a rearranged form of bare β-Ga2O3(010), after adsorbing 2.9 H per nm², 1.37 nm² cell by r2SCAN+rVV10 (remark: a rebuilt layer, which a real surface needn't reach; from a provisional projection) → mean ICOHP for H-Ga pairs where the added H binds to 1 Ga -6.34 eV, average covalent bond order ICOBI between H and Ga for newly added H bonded to 1 Ga 0.88